DFT results

Calculations on the etch step (*O)3Si(CH3) + HF(g) + H2O(g) → (*O)2SiF(CH3) + *OH + H2O(g) (HF breaking the Si-O back bond, with H2O as the proton's relay) on a-SiO₂ (4.1 Si-CH₃/nm²) (four-coordinate Si site, Si-O = 1.61/1.64/1.66 Å and Si-C = 1.84 Å in the initial state, 1.66 Å bond dissociates, 1.45 nm² periodic cell) with r2SCAN+rVV10 (remark: not checked against measurements; a better way to the gas may need less; may include the release of crowding strain; one patch of a glass that a learned potential made; one site of one small amorphous model) yield a desorption energy of the gas-phase product of 0.69 eV.
With B3LYP-D4/C-PCM, we obtain for the second transition state in the aqueous cleavage of the B-N bond of B(OH)2-NHBH2 (a cluster model of boron nitride) by HF2⁻ (3 further explicit waters, etchant at 1 mol/L, associative path; at this point: H transfer) a length of the B–N bond to the leaving group of 1.587 angstrom and an abs(ν_imag) of 680 cm-1.
Calculations on an O atom (bonded to 3 In at 2.14 to 2.20 Å) in amorphous oxide with a metal composition of In:Ga:Zn = 10:1:1 (melt-quench model no. 1, without defects) with r2SCAN with semicore states (remark: such values missed their lab check; a learned potential made the glass; the sign means little, as η is near 1) yield a ¹⁷O quadrupolar coupling constant C_Q of 1.98 MHz.
Calculations on Ge on Zn's site in zinc-blende ZnS [F-43m] (in its lowest form at each charge) with DD-r2SCAN (remark: not checked against measurements) yield a V_rel (q = +1, EF = VBM) of 10.1 Å3, a charge-state +1 relaxation volume, Fermi level pinned to the conduction band edge of 20.0 Å3, a rate of change of the formation energy with equibiaxial tensile strain in (001), charge +1, Fermi level at the top of the valence band of -40 meV/% and a strain derivative of the defect formation energy under uniaxial tension along [110], charge state +1, Fermi level at the VBM of -21 meV/%.
Calculations on Pt on the Zr site (Pt_Zr) in ZrO₂ [Pca2₁, No. 29] with r2SCAN with HSE06 band edges (remark: a charge may not be stable; such peaks were too low in GaN) yield a free-to-bound emission peak (radiative hole capture, initial q = -1) of 1.50 eV.
With LAK on r2SCAN geometries, we obtain for an O atom (neighbours Ga at 1.82 Å (which has 4 O), Zn at 1.95 Å (4 O), Zn at 1.99 Å (4 O); 2.77 Å from the defect) at an O vacancy (charge +2; the missing O was bonded to 1 In, 2 Ga and 1 Zn; nearest metals Zn at 2.3 Å, In at 2.6 Å, Ga at 2.8 Å, Ga at 2.9 Å and Ga at 3.1 Å) in amorphous oxide with a metal composition of In:Ga:Zn = 1:3:6 (remark: such values missed their lab check; a learned potential made the glass; the sign means little, as η is near 1) a ¹⁷O quadrupolar coupling constant C_Q of -3.25 MHz and an asymmetry parameter η of the electric field gradient tensor of 0.90.
With RPBE on r2SCAN geometries, we obtain for Zr on the Cu site (Zr_Cu) in CuAl₂ [I4/mcm, No. 140] (rich conditions defined by equilibrium with the elemental solids or by vacancy formation energies falling to zero, other intermetallic or compound phases disregarded) (remark: not checked against measurements) a defect formation energy of dissolved Zr, Cu-rich chemical potentials, bulk Zr reference of 1.48 eV and a defect formation energy of dissolved Zr, Al-rich chemical potentials, bulk Zr reference of 1.03 eV.
With transition-state theory on rev-vdW-DF2//r2SCAN+rVV10 (no better than guessing on published processes), we obtain for the initial uptake of (ethylcyclopentadienyl)(pyrrolyl)ruthenium with no inhibitor on Cu2O(100) with 5.6 bridging OH per nm² (a model of copper's native oxide) versus amorphous SiO2 with 4.1 OH per nm² (precursor at 10 Pa) (remark: this method missed its lab check on sticking probabilities; first steps on ideal surfaces, not a film's selectivity; one patch of a glass that a learned potential made; the slab has a lower form; this approach missed its lab check on selectivity; uptake on SiO2 is rough; uptake on oxidised Cu may be too high) a log₁₀ of the uptake selectivity ratio, oxidized Cu over SiO₂, at 250 °C of -3.6 and a log₁₀ of the uptake selectivity ratio, oxidized Cu over SiO₂, at 350 °C of -3.8.